First-principles data

PBEsol gives ordered AlAs0.5Sb0.5 [Pmn21] (under 6 GPa pressure) (remark: without LO-TO splitting) a highest zone-center phonon frequency of 391 cm-1.

LDA predicts that BaPtO3 [Cmcm] has a formation energy of -1.84 eV/atom.

PBEsol gives intermetallic Ca3MgCdAl [I4/mmm] a formation energy of -0.22 eV/atom.

HSE06 gives CsNCO [R3m] a calculated smallest direct gap of 5.775 eV.

r2SCAN predicts that ordered Cd0.75Hg0.25S0.5Se0.5 [R3m] (ε_biax = +3% in the (10-10) plane) has a lowest optical phonon at the zone centre (negative if imaginary) of 23.15 cm⁻¹.

PET-MAD-S 1.6 (machine-learned potential) predicts that Ti2VGeSi5 [C2] has a formation energy of -0.44 eV/atom.

HSE03 predicts that intermetallic TiAg [Pmma] (ε_biax = +1.2% in the (010) plane) has a calculated band gap of 0.00 eV.

r2SCAN gives PbCd4SeTe4 [I4/mmm] (keeping the PbSn4SeTe4 lattice) a density of states within about 0.2 eV of the Fermi level of 0.342 states/eV per atom.